{"formula": "Ta2O5", "sg": "Cmmm", "case": "Sc substituting for Ta, 1 in 12", "expt.": "Ta2O5 (phase not stated): band gap = 4.0 eV (n-type)", "xc": "r²SCANh", "remark": "doubtful: the moment doesn't fit the electron count, so bands are partly filled on this k-mesh", "theoretical widest gap near the Fermi level [eV]": 2.560, "theoretical gap between filled and empty levels [eV]": 0.000, "net spin moment of the cell [μB]": 1.25, "largest spin moment on one atom [μB]": 0.519}
{"formula": "orthorhombic CrMo2W2C5", "sg": "Amm2", "xc": "GGA-PBEsol", "density of states within about 0.4 eV of the Fermi level [states/eV per atom]": 0.230}
{"formula": "orthorhombic BiAg5Pd6", "sg": "Cmmm", "case": "(010) surface, d_slab = 6.2 Å", "xc": "r²SCAN+rVV10", "work function [eV]": 4.82}
{"formula": "YbVO4", "sg": "I41/amd", "case": "(100) surface, 3.5 Å film", "xc": "PET-OMat-S (machine-learned potential)", "surface energy [J/m2]": 0.64}